Computed values

r²SCAN run on RhCu (space group Cmmm, #65), at 3 gigapascals finished: volume = 12.9 Å³/atom
r²SCAN run on K3Sb (potassium antimonide) (space group P63/mmc, #194) finished: mean electron mass = 0.17 m_e